Task: estimate the r²SCAN+D4 result for rhombohedral S₂O₂Cl₅ (space group R3).
Answer: volume per atom 24.4 Å3/atom

Q: What does r²SCAN give for hexagonal BaPt₂Cd₇ (space group P6/mmm)?
A: The volumetric mass density is 9.62 g/cm^3, the energy relative to competing phases is 93 meV atom⁻¹, the cohesive energy per atom is 2.40 eV/atom and the Fermi-level density of states is 0.31 per eV per atom.

Task: estimate the r²SCAN+D4 result for triclinic PCl₆ (space group P1̄).
Answer: magnetization M 0.00 μB per atom

Q: What does r²SCAN give for ZrTiCo2 (space group Fm-3m) (no spin)?
A: The calculated energy band gap is 0.00 eV.